Compound, System, Theory, Remark, Result
amorphous InGaZnO4 of low density (5.53 g/cm³), "O atom (bonded to 2 In and 1 Ga; 2.78 Å from the defect) at an O vacancy holding one H (charge -1; as H on metal; the missing O was bonded to 3 In and 1 Ga; nearest metals Zn at 1.4 Å, In at 1.8 Å, In at 2.3 Å, Ga at 3.0 Å and Ga at 3.5 Å)", r2SCAN meta-GGA, "not checked against measurements; a learned potential made the glass; metals trap two of the electrons, and in HSE06 such forms are almost never as stable as charge +1; includes a lasting rearrangement of the glass; without the cell's charged background, about 0.2 eV higher per unit of positive charge; with the core hole its sign may differ", "O 1s binding energy shift in the initial-state approximation, relative to the O mean in the pristine film -0.16 eV; O 1s BE shift (initial state only, same atom, defective minus pristine) 0.07 eV"
a-In–Ga–Zn–O with cation ratio In:Ga:Zn = 5:1:3, "O atom (bonded to 2 In, 1 Ga and 1 Zn at 1.87 to 2.43 Å), defect-free, quenched sample 2", HSE06 on r²SCAN geometries, such values missed their lab check; a learned potential made the glass, ¹⁷O QCC (C_Q) 2.08 MHz
SiBr2N(CH3)2 adsorbed on Si-terminated NbSi2(10-12), -, rev-vdW-DF2, "some starts fell apart, so it may be short-lived", nearest-neighbour N_ads–Si_surf distance 1.94 Å; nearest-neighbour Si_ads–Nb_surf distance 2.61 Å; d_min(Si_ads-Si_surf) 2.67 Å; d(C–N) in the adsorbate 1.49 Å; d(N–Si) in the adsorbate 1.95 Å; maximum Si-Br bond length within the adsorbate 2.29 Å
zinc-blende Ge₀.₅Si₀.₅, Asᵢ, HSE06 hybrid DFT, a lower state may be missing; this method missed its lab check on levels, FWHM at 300 K of the luminescence from electron capture by a centre of charge +1 0.27 eV